DFT results

| formula | space group | method | formation energy from the elements [eV per atom] |
|---|---|---|---|
| RuGeO<sub>4</sub> | Cmmm | BEEF-vdW | -1.23 |
| Li2CdSiS2Te2 | C2 | SG4 | -0.67 |
| Ga<sub>5</sub>InZn<sub>2</sub>Sr<sub>2</sub> | C2 | BLYP | -0.41 |
| AlPdLu | Pnma | HSE06 hybrid DFT | -1.01 |